Computed values

compound & space group & case & theory & remark & E_vac − E_CBM [eV] & experiment \\
\hline
Li2NbBiO6 & R-3 & (11-20) surface, 5.2 Å film & DFT (PBEsol) & - & 5.61 & - \\
ordered Sn0.5Si0.5O2(010) & Cmmm, no. 65 & 12.9 Å slab & r2SCAN+D3(BJ) & - & 5.56 & - \\
rhombohedral CrCl3 & R-3, no. 148 & 2D form, 1L & r2SCAN+rVV10 & - & 4.81 & - \\
GaInNAs(11-20) & P3m1, no. 156 & 3.7 Å slab & DFT (PBEsol) & - & 3.74 & - \\
InGa3N4 & Cm & (010) surface, 8.2 Å film & r2SCAN+D3(BJ) & - & 4.27 & - \\
wurtzite HgTe(10-10) & - & 16.0 Å slab & revPBE & - & 4.46 & HgTe (F-43m): electron affinity 5.5 eV \\
defect stannite Ga2ZnS4(101) & - & 14.0 Å slab & r2SCAN meta-GGA & - & 4.16 & - \\
BiSc2SbSe4Te2 & Cm, no. 8 & 2D form, 1L & vdW-DF-cx & doubtful & 3.33 & - \\